Q: What does r²SCAN+rVV10 give for the AlN (11-20) (P63mc)/CaCO3 (10-14) (R-3c) interface?
A: The work of separation per unit area is 1.21 J/m2, the shortest nearest-neighbour distance across the interface is 1.84 Å and the interfacial dipole is 0.452 eV.

Task: estimate the r²SCAN+rVV10 result for monazite-type calcium sulfate.
Answer: magnetic moment per atom 0.0 Bohr magnetons per atom

Task: estimate the HSE06 + SOC result for the junction between SiGe (56.25% Ge) and SiGe (3.125% Ge), strained to Si (001).
Answer: electron barrier from the first layer into the second layer -0.189 eV, hole barrier from the first layer into the second layer 0.556 eV, computed band gap E_g of the first layer 0.731 eV and computed band gap E_g of the second layer 1.10 eV

Q: What does r²SCAN+rVV10 give for the PbTi3O7 (001) (P21/m)/NaYS2 (0001) (R-3m) interface?
A: The work of separation per unit area is 0.961 J/m2, the shortest nearest-neighbour distance across the interface is 2.31 Å and the interfacial dipole is 2.28 eV.

Task: estimate the r²SCAN+rVV10 with HSE06 band edges result for Na3OCl (110) (Pm-3m) on a GeSe (100) (Pnma) substrate, coincidence cell 2.
Answer: hole barrier from the film into the substrate 0.109 eV and electron barrier from the substrate into the film 2.44 eV

Q: What does r²SCAN+rVV10 with HSE06 band edges give for Pm-3m LaAlO3(100) on Pmc21 AlGaN2(100) [wurtzite (11-20)]?
A: The hole barrier from the film into the substrate is -1.91 eV and the electron barrier from the substrate into the film is -1.43 eV.

Experiment gives Er on Si a Schottky barrier for electrons of 0.39 eV (n-type; contact is a silicide of the listed metal) and a Schottky barrier for holes of 0.68 eV (p-type Si).
Q: What does r²SCAN with HSE06 band edges give for the Si (111)–Er interface (remark: 4f levels left out)?
A: The n-type Schottky barrier height is 0.0986 eV and the p-type Schottky barrier height is 1.02 eV.

Q: What does r²SCAN+rVV10 give for the Sr3SiO5 (100) (P4/ncc)/Gd3GaO6 (110) (Cmc21) interface?
A: The work of separation per unit area is 1.69 J/m2, the shortest nearest-neighbour distance across the interface is 2.23 Å and the interfacial dipole is -0.707 eV.

Task: estimate the r²SCAN+rVV10 result for the NdGa2 (0001) (P6/mmm)/Rb2Se (111) (Fm-3m) interface.
Answer: shortest nearest-neighbour distance across the interface 3.02 Å and interfacial dipole 2.77 eV

Task: estimate the r²SCAN result for Ni2PdSi (Cmcm).
Answer: magnetic moment per atom 0.0 Bohr magnetons per atom

Task: estimate the r²SCAN with HSE06 band edges result for Hf3Ca on an a-HfO2 substrate (remark: a learned potential made the glass; doubtful).
Answer: p-type Schottky barrier height 4.58 eV

Q: What does r²SCAN+rVV10 with HSE06 band edges give for HfS3 (001) (P21/m) on a SiO2 (001) (P41212) substrate, coincidence cell 2?
A: The hole barrier from the film into the substrate is 2.45 eV and the electron barrier from the substrate into the film is -3.17 eV.